Calculated properties

Crystal  Space group  Case  Method  Remark  Result  experimental value
Er5Co6In11  Cmmm  -  DFT-PBE  -  V/N 20.5 Å³ per atom  -
Ba2F2ClI  P4mm  -1% uniaxial strain along [110]  DFT (LDA)  -  V/N 24.4 Å³ per atom  -
10H-SiC  P3m1  +1.2% biaxial strain in the (0001) plane  DFT-PBEsol  -  wavenumber of the lowest-lying optical phonon at the Brillouin zone centre (negative if imaginary) 89.66 cm⁻¹; mean clamped-ion dielectric constant 7.244  unstrained SiC (phase not stated): electronic permittivity 6.7 (approximate)
orthorhombic tridymite (silicon(IV) oxide)  C222_1, #20  (001) biaxial strain, ε = +2%  DFT-PBEsol  -  average electron effective mass 0.55 m0  SiO2 (amorphous): electron mass 0.5 m_e (film, tunnelling effective mass, thermally grown thin oxide, Fowler-Nordheim tunnelling)
In2GaAl4P7  Imm2  +1% biaxial strain in the (001) plane  DFT-PBE  -  V/N 22.5 Å³ per atom  -
LaAgSb2  P4/nmm, #129  -  DFT-r2SCAN  doubtful  DOS near EF (about ±0.2 eV) 0.201 states/eV per atom  -
Ba2SrTi3O9  Pm  -  HSEsol  -  calculated lowest direct bandgap 4.164 eV  -
In5Ga3Se5S3  Pm, #6  (001) biaxial strain, ε = +1%  PBE+D3  -  E_strain 1.429 meV atom⁻¹; mean in-plane normal stress in the tension-positive convention 0.820 GPa  -
monoclinic tungstia  P2_1/c, #14  (001) biaxial strain, ε = +0.8%  DFT-PBE  -  average electron effective mass 0.47 m0  unstrained WO3 (P21/c): electron mass 0.9 m_e (298 K, approximate value)
SnNbTe4  P-6m2, #187  -  rev-vdW-DF2  -  DOS near EF (about ±0.2 eV) 0.891 states/eV per atom  -
iron pyrite (ferrous disulfide)  -  -  DFT-HSE06  -  calculated band-gap energy 1.86 eV  -
ScAlTa2O8  P2, #3  -  rSCAN  -  E_form -3.37 eV per atom  -
Hg2SSe  P3m1, #156  -  PET-OMat-S+D3(BJ) (machine-learned potential)  -  elastic stiffness coefficient c44 12.78 GPa; Poisson's ratio (Hill) 0.369; aggregate compressional wave velocity VP 3.041 km/s; vt (polycrystal) 1.385 km/s; θD from elastic constants 153.7 K  -
ZnPb2SnO5  P3m1  -1.6% biaxial strain in the (0001) plane  DFT (LDA)  -  calculated band-gap energy 0.00 eV  -
ScInSiGeO7  P1  -  DFT-PBE  -  calculated band-gap energy 3.16 eV  -
FeCoSi4  R-3m, #166  -2.4% uniaxial deformation along [1-100]  DFT-PBEsol  -  a 3.720 angstrom; unit cell dimension c 18.69 angstrom; crystallographic density Dx 4.971 g/cm3; average nearest-neighbor distance 2.302 angstrom; d_min(Fe–first shell) 2.306 angstrom; d_max from Fe to its first coordination shell 2.321 angstrom  -